Calculated properties

According to r2SCAN on HSE06 geometries, an As–Cl defect pair (AsSi–ClC) in 4H-silicon carbide (4H polytype, charge +1, spin 1/2, on the hexagonal site of C and the hexagonal site of Si, about Cs symmetry, nucleus: Si with 4 C at 1.89 to 1.90 Å, 2.65 Å from the atom with the most spin) has an atomic spin population (Voronoi partitioning) of 0.052 electrons. According to r2SCAN+rVV10, the clean IrO2(110) surface with an adsorbed Cu_2 cluster (most favorable adsorption geometry found, cluster unreacted with the surface) (remark: this method missed its lab check; the thin slab distorts) has an energy per atom above the bulk-metal reference of 0.34 eV and an E_b = (E_slab + n E_atom − E_cluster/slab)/n of 3.79 eV. According to LC-ωPBE-D3(BJ)/SMD//B3LYP-D4, the SiH2-Si + H2SO5 reaction (aqueous Si-Si oxidation, Si(100) modeled as an edge of the H-terminated Si10 cage) (3 additional explicit water molecules, 1 M preassociated etchant, single-step oxidation) (remark: this method missed its lab check) has a ΔG‡(25 °C, largest rise from reactants or any earlier minimum) of 160.5 kJ mol⁻¹ and a log10 of the per-bond transition state theory rate in s⁻¹ at 25 °C with 1 M preformed etchant complex of -15.3. According to r2SCAN+rVV10, the band of the O-H stretch of OH bonded to Al and In (one mode per cell) at the reacting site before the step O-H* + O-AlMe2* → (O)2AlMe* + CH4 (earlier: AlMe3 monomer binds at O-H and loses Me as CH4) on amorphous InGaZnO4 with a surface OH density of 6.9 nm⁻² (slab model with a cell area of 1.2 nm²) (remark: one small patch, and a learned potential made the glass; noisy force constants) has a longitudinal interatomic force constant (Cartesian IFC) of the bond of 50.7 eV/Å². According to RPBE on r2SCAN geometries, the recoil ejection of AlF from the surface of fluorinated α-Al2O3(0001), with 15.3 bridging F per nm², then modified (O replaced by 2 F: 0.7 per nm²) (whole AlF group kicked along the outward surface normal, 3 Al–F bonds to the surface, group's Al atom 1.63 Å below the topmost atom, 1.37 nm² cell, 0 K) (remark: not checked against measurements) has an energy required to fully detach neutral AlF without re-optimisation of either fragment of 11.23 eV. According to rev-vdW-DF2, the band of the C-H stretch of CH bonded to two C and Ru (4 modes per cell) at the reacting site before the step C5H5* → C5H4* + H* (earlier: Cp is adsorbed alone) on bare Ru(0001) surface (slab model with a cell area of 1.0 nm²) (remark: such values missed their lab check in r2SCAN+rVV10) has a harmonic freq. (intensity-weighted avg.) of 3077 1/cm. At the DFT-PBEsol level, Mg randomly substituted for Al in Al3Sc (scandium trialuminide) in Pm-3m (16% of Al sites, equivalent to 12.0 per 100 total lattice sites) shows a calculated density of 2.94 g/cc and a volumetric strain with respect to the ideal crystal with an equal number of sites (error bar of at least 0.5 percentage points) of 4.0 %. According to LC-ωPBE-D3(BJ)/SMD//B3LYP-D4, the aqueous oxidation of the Si-Si bond of SiH3-SiH3 (a cluster model of silicon) by H2O2 (no further explicit waters, etchant at 1 mol/L, one-step oxidation) (remark: this method missed its lab check) has a ΔG‡(25 °C, largest rise from reactants or any earlier minimum) of 175.0 kJ mol⁻¹ and a base-10 logarithm of the per-bond Eyring rate in s⁻¹ at 25 °C and an etchant concentration of 1 mol L⁻¹ of -17.9. At the RPBE on r2SCAN geometries level, a Fe interstitial defect (Fe_i) in W2C (ditungsten carbide) in P-31m (remark: not checked against measurements) shows a dissolution energy of Fe, referenced to bulk Fe of 3.17 eV. According to HSE06 on r2SCAN geometries, a Ga atom (bonded to 4 O at 1.87 to 1.93 Å) in amorphous InGaZnO_x (In/Ga/Zn molar ratio 3/2/1) (non-defective cell, melt-quench realization 4) (remark: such values missed their lab check; a learned potential made the glass) has a ⁷¹Ga QCC (C_Q) of 12.5 MHz. According to PBEsol ΔSCF on HSE06 geometries, an O atom (bonded to 2 Si at 1.63 to 1.66 Å with an angle of 164°; 3.5 Å from the defect's centre; 1.0 Å into the amorphous SiO2 from the interface at the Si face (0001) of 4H-SiC) at an O vacancy with added F (charge 0; spin moment 1 μB; 1.0 Å into the amorphous SiO2 from the interface at the Si face (0001) of 4H-SiC) in a stack of SiO2/4H-SiC (polar faces) (remark: atoms' shifts narrowly missed their lab check; one small model of the interface) has an oxygen 1s chemical shift excluding final-state screening, referred to the average photoemission line inside the amorphous SiO2 film without the defect of 0.26 eV and an O 1s CLS, screening part (ref. mean line inside defect-free a-SiO2) of -0.76 eV. According to DFT-HSE06, B on Si's site with added H near the HfO2/SiO2/Si0.75Ge0.25(001) interface, with Si0.75Ge0.25 strained to Si (interface 1 (upper (001) face of Si0.75Ge0.25 under SiO2), 7.3 Å into Si0.75Ge0.25) (remark: one site in one model) has a total spin moment in charge state 0 of 0.00 Bohr magnetons. According to PBEsol on HSE06 geometries, a N–Nb defect pair (NO–NbZr) in monoclinic zirconia (charge +1, spin 1/2, on the O site with 3 Zr at a mean 2.09 Å, about C1 symmetry, nucleus: Zr with 6 O at 2.03 to 2.27 Å and 1 N at 2.25 Å, 2.25 Å from the atom with the most spin) (remark: hardly checked against measurements for such a metal; this charge is never the stable one; the isotropic part is numerically unsure by about 3 MHz; the isotropic part lacks core polarization) has a ⁹¹Zr isotropic hyperfine coupling constant of 6.73 MHz. According to optB88-vdW//rev-vdW-DF2, an adlayer of OH on Al/Ru-terminated RuAl(110) (1.01 nm² cell) (remark: not checked against measurements; the surface itself rearranges; at best metastable in rev-vdW-DF2; lies above a mixture of thinner and denser layers in rev-vdW-DF2) has a ΔE_f per adsorbate at 11.8 nm^-2 vs. H2O(g) and H2(g), mean of -0.75 eV. At the LAK on r2SCAN geometries level, an O atom (bonded to 2 In and 1 Ga; 2.44 Å from the defect) at interstitial H (charge +1; as a hydroxyl; nearest metals Zn at 2.4 Å, In at 2.6 Å, In at 2.7 Å, In at 2.8 Å and In at 3.4 Å) in amorphous In-Ga-Zn oxide (In:Ga:Zn = 3:1:1) (remark: such values missed their lab check; a learned potential made the glass) shows a ¹⁷O NMR quadrupolar coupling parameter C_Q of 5.03 MHz. At the r2SCAN+rVV10 level, trisilylamine adsorbed on bare β-Si3N4(0001) (undissociated, 0.67 molecules/nm²) (remark: the surface is metastable, as it has a lower form; at best metastable, as a reacted form is lower in r2SCAN+rVV10) shows a closest bonding distance of adsorbate H to surface Si of 1.65 Å and a largest-magnitude change in Si-H bond length on adsorption (signed) of 0.055 Å. According to r2SCAN+rVV10//rev-vdW-DF2, the reaction Ta(CH3)3Cl2* → Ta(CH2)(CH3)2Cl2* + H* on Al-terminated Al3Ta(110) precovered with 3.6 CH3CH(CH2)CH3 per nm² (periodic surface cell of 1.4 square nanometres) (remark: the same calculation in rev-vdW-DF2 missed its lab check on clean surfaces' barriers; the layer rearranges into a higher form than its reference, and a lower one may exist; it binds differently on the clean surface) has a ΔΔE_TS (covered − clean, each vs. gas phase) of 0.94 eV. At the optB86b-vdW on r2SCAN geometries level, an In substitutional on Al (InAl) in AlSc in Pm-3m (remark: not checked against measurements) shows a solution energy of In relative to bulk In and bulk Al of 0.21 eV. At the HSE06-D3(BJ)//r2SCAN+rVV10 level, the reaction O-SiH3* + AcOH → O-SiH2(OAc)* + H2 (co-reactant's ligand exchange; following O-H* + SiH3(NiPr2) → O-SiH3* + HNiPr2; the grafted Si is bonded to one O of the surface) on α-cristobalite SiO2(101) with a single-silanol density of 4.9 nm⁻² (computational cell spanning 1.63 nm^2) (remark: r2SCAN+rVV10 missed its lab check on barriers) shows an activation energy E_a measured from the adsorbed state of 1.17 eV, a relative energy of the TS (separated reactants = 0) of 0.32 eV and a backward activation energy from the adsorbed product complex of 1.39 eV. According to harmonic transition-state theory on rev-vdW-DF2, the bond-breaking step that turns adsorbed CHCC into adsorbed CCC plus hydrogen adatom on Co/Si-terminated CoSi2(110) (remark: this method missed its lab check on barriers) has a log10 k_fwd (s⁻¹) at 200 °C of -0.4, a log10 k_fwd (s⁻¹) at 300 °C of 2.1, a log10 k_fwd (s⁻¹) at 400 °C of 3.8 and a log10 of the reverse rate coefficient in s⁻¹ per surface site at 300 °C, for unit coverages of the reacting species of 8.5. At the DFT-PBEsol level, the band of the C-H stretch of CH3 bonded to Si and W (mixed with the antisymmetric C-H stretch of CH3 bonded to N; the higher in wavenumber of 2 such; 2 modes per cell) at the reacting site after the step SiMe3(NMe2) → SiMe3* + NMe2* on bare W(110) surface (slab model with a cell area of 1.1 nm²) (remark: such values missed their lab check in r2SCAN+rVV10; the product may have lower forms) shows a harmonic freq. (intensity-weighted avg.) of 2960 1/cm. At the DFT-HSE06 level, a F–vacancy defect pair (FO–VHf) in hafnon (hafnium silicate) (charge 0, spin 1/2, about C1 symmetry, nucleus: Hf with 8 O at 2.11 to 2.27 Å, 4.17 Å from the atom with the most spin) (remark: this charge is never the stable one) shows an atomic spin population (Voronoi partitioning) of 0.000 electrons. At the RPBE//rev-vdW-DF2 level, the reaction HfCp2Cl2(g) + SiH3CH3(g) → HfSi(s) + 15/7 CpH(g) + 2/7 CH4(g) + 2 HCl(g) (remark: this method missed its lab check, putting depositions too far uphill) shows a reaction energy (electronic) of 3.57 eV, a reaction free energy at 200 °C with each gas at 1 bar of 1.88 eV, a reaction free energy at 300 °C with each gas at 1 bar of 1.55 eV and a reaction free energy at 400 °C with each gas at 1 bar of 1.22 eV. According to HSE06-D3(BJ) on r2SCAN+rVV10 geometries, a bilayer of H-WSeTe (Se-W-Te from the bottom) in AbA CaC stacking (registry given bottom first, anions in caps) (remark: not checked against measurements; sensitive to the layer spacing, which this method didn't relax) has an energy difference ΔE with respect to the AbA BcB stacking order of 15.61 meV per unit cell. At the DFT-HSE06 level, an Au–Fe defect pair (Au_Si–Fe_i) in Si (silicon) (charge -1, spin 2, about Cs symmetry, nucleus: Au with 4 Si at 2.32 to 2.44 Å and 1 Fe at 2.53 Å, part of the defect, 2.53 Å from the atom with the most spin) (remark: transition-metal guests' couplings missed their lab check; the ground state is unsure) shows a smallest-magnitude principal value of the ¹⁹⁷Au hyperfine tensor of -2.56 MHz, an A(¹⁹⁷Au) principal value (second largest in magnitude) of 3.03 MHz, a largest-magnitude principal value of the ¹⁹⁷Au hyperfine tensor of -6.24 MHz and a ¹⁹⁷Au isotropic hyperfine coupling from core spin polarization of -0.59 MHz. At the RPBE on r2SCAN geometries level, Rh diffusion via vacancies in WC (tungsten carbide) in P-6m2 (replacing tungsten, with a tungsten-site vacancy as its partner) (remark: not checked against measurements) shows a solute–vacancy binding energy (positive = attractive) of 0.62 eV. According to DD-r2SCAN, Pt at a substitutional site (PtC) in cubic diamond (carbon) (net magnetization 0 μB (q = +2), 1 μB (q = +1)) (remark: such values missed their lab check) has an emission bandwidth at 0 K for electron capture by a center of charge +2 of 0.21 eV and a PL band width W(0 K) for hole capture by the +1 state of 0.22 eV. According to DFT-PBEsol, oxygen atoms inserted at random interstitial positions in TiSi2 (titanium disilicide) in Cmcm (12.1 per 100 lattice sites, begun on the site that a later DFT search found) has a smallest nearest-neighbour separation between oxygen atoms of 2.43 Å, a minimum interatomic distance r_min for O-Ti pairs of 1.99 Å, a minimum interatomic distance r_min for O-Si pairs of 1.67 Å, a smallest nearest-neighbour separation between titanium atoms of 3.03 Å, a minimum interatomic distance r_min for Ti-Si pairs of 2.42 Å and a smallest nearest-neighbour separation between silicon atoms of 2.29 Å. According to DFT-HSE06, a regular Zn atom (as a self-trapping site) near the interface of amorphous Al2O3 on amorphous InGaZn4O7 (3.5 Å from interface 2 in a-InGaZn4O7, coordinated by 4 O) (remark: one site in one model; shallow levels aren't counted) has a charge state stable throughout the band gap of amorphous InGaZn4O7 of 0.00 e. At the RPBE//rev-vdW-DF2 level, HCl on the Al/Cu-terminated η2-CuAl(001) surface, with a the longest and b the shortest cell axis (remark: the same calculation in rev-vdW-DF2 missed its lab check) shows a chemisorption or physisorption energy (negative if bound) of 0.02 eV. According to HSE06 on r2SCAN+rVV10 geometries, a bilayer of GaSe-type GaInS2 (S-Ga-In-S from the bottom) on ZrS2 in AbC AbbA stacking (stacking notation starts at the bottom, capitals mark anions, common in-plane lattice imposed on the layers) (remark: not checked against measurements) has a calculated energy gap of 1.5 eV. At the r2SCAN+rVV10 level, the band of the antisymmetric La-F stretch of F bonded to three La (mixed with the antisymmetric La-F stretch of F bonded to four La; La-F stretch of F bonded to three La; 4 modes per cell) on fluorinated hexagonal La2O3(0001), with 15.0 F per nm² (slab model with a cell area of 1.2 nm²) (remark: such values missed their lab check in r2SCAN+rVV10; one of several forms of this termination; less sure, as it couples to atoms that were held) shows a harmonic freq. (intensity-weighted avg.) of 319 1/cm.